First-principles data

- OH-terminated amorphous HfO2 (6.7 OH nm⁻²), reaction [C6H6N]* + Hf(OiPr)4 → OiPr* + [C6H6N]Hf(OiPr)3 (Hf(OiPr)4 = tetraisopropoxohafnium) at a full inhibitor layer of aniline (bound by aniline + OH* → C6H6N* + H2O; 4.2 per nm²), less one molecule per cell,, cell footprint 1.19 nm², gas pressure set to 10 Pa: transition-state theory on optB88-vdW//r2SCAN+rVV10 (remark: not checked against measurements; from a constrained structure, not a true saddle; in the adsorbed product the ligand only bridges to the surface; one patch of a glass that a learned potential made; with estimated vibrations) log10(k_rev/s⁻¹) at 250 °C 9.6
- bare ruthenium(0001), reaction PC4H11O3* + PC4H10O3* → P2C8H19O5* + H2O* at a full inhibitor layer of butylphosphonic acid (bound by BuPO3H2 → PC4H10O3* + ½ H2; 5.7 per nm²), in-plane cell area 1.57 nm²: transition-state theory on r2SCAN+rVV10 (remark: this method missed its lab check on layers' densities and losses; a lower path may exist; other bonds change too; the products may lie far above their lowest places; with estimated vibrations) log10(k_rev/s⁻¹) at 250 °C 5.6